AuAg3 (Pmmn) | GGA-PBE | mean density of states in a window of roughly ±0.2 eV centred on EF 0.234 states/eV per atom
HfSnS2Se2, neutral Hf monovacancy in a sheet, 36-atom simulation cell | r²SCAN (remark: doubtful) | mean density of states in a window of roughly ±0.4 eV centred on EF 0.097 states/eV per atom